Simulation summary

Within DFT (PBE), a (100) slab of Pt₂GeSi (Pmn2₁) (5.4 Å thin film) is found to have a vacuum work function of 4.76 eV. Within HSEsol, the (100) surface of TiNbO4 (I-4m2) (7.8 Å film) (remark: doubtful: this k-mesh is coarse for a metal) is found to have a vacuum work function of 3.97 eV.